Calculated properties

Q: What does HSE06 give for a neutral O vacancy defect (site 2 of 3) in VIrO5 (vanadium iridium oxide) (C2/c) (28-atom supercell)?
A: The N(E) within ~0.4 eV of EF is 0.158 states/eV per atom.

Task: estimate the HSE06 result for ZrPdSn (P63/mmc).
Answer: N(E) within ~0.4 eV of EF 0.537 states/eV per atom

Task: estimate the LDA result for a neutral Ru vacancy defect (next to 12 Mn, 3 Nb and 1 Ru) in intermetallic NbMn8Ru3 (P3m1) (36-atom supercell).
Answer: N(E) within ~0.4 eV of EF 1.199 states/eV per atom

Task: estimate the r2SCAN result for Hf2Ta3Nb2C7 (I4mm).
Answer: N(E) within ~0.4 eV of EF 0.287 states/eV per atom

Q: What does r²SCAN+D3(BJ)-ATM give for intermetallic Nb3Au (Pm-3n)?
A: The N(E) within ~0.4 eV of EF is 1.146 states/eV per atom.

Q: What does rVV10 give for intermetallic MnCoNi2Al4 (P4/mmm)?
A: The N(E) within ~0.4 eV of EF is 0.749 states/eV per atom and the alloy formation enthalpy from the P4/mmm parent compounds MnNiAl2 and CoNiAl2 is 16.19 meV atom⁻¹.

Q: What does r2SCAN give for Sn at the In position in MAX-phase Zr2InN (substitution level 1/8)?
A: The N(E) within ~0.4 eV of EF is 0.389 states/eV per atom.

Q: What does r2SCAN give for Ru at the Al position (site 1 of 3) in ZrGa2-type TiAl2 (with 12.5% ruthenium)?
A: The N(E) within ~0.4 eV of EF is 0.662 states/eV per atom.

Task: estimate the r2SCAN result for Ca2PtAuN (calcium platinum gold nitride) (P4/mmm).
Answer: N(E) within ~0.4 eV of EF 0.422 states/eV per atom

Task: estimate the PBEsol result for Au at the Ag position in intermetallic AgCu5Zn4 (P4/mmm) (substitution level 1/4) (remark: doubtful).
Answer: N(E) within ~0.4 eV of EF 0.238 states/eV per atom

Q: What does HSE06 give for neutral B in an interstitial position in intermetallic Ba2CaMg3 (P4/mmm) (24-atom supercell)?
A: The N(E) within ~0.4 eV of EF is 0.747 states/eV per atom.

Task: estimate the PBEsol result for Ta substituting for Sc (site 3 of 3) in Sc5Ti3N8 (R-3m) (1 in 10).
Answer: N(E) within ~0.4 eV of EF 0.281 states/eV per atom

Q: What does WC give for MoPd12Au3 (P4/mmm)?
A: The N(E) within ~0.4 eV of EF is 1.077 states/eV per atom.

Q: What does PBEsol give for intermetallic La3AuAl3 (C2/m)?
A: The N(E) within ~0.4 eV of EF is 0.678 states/eV per atom.

Task: estimate the r2SCAN result for a neutral Cu vacancy defect (9-fold site) in intermetallic YCu2Zn (Pnma) (32-atom supercell).
Answer: N(E) within ~0.4 eV of EF 0.509 states/eV per atom

Task: estimate the rVV10 result for a neutral Nb vacancy defect in TaNb2WS8 (tantalum niobium tungsten sulfide) (Imm2) (24-atom supercell).
Answer: N(E) within ~0.4 eV of EF 0.513 states/eV per atom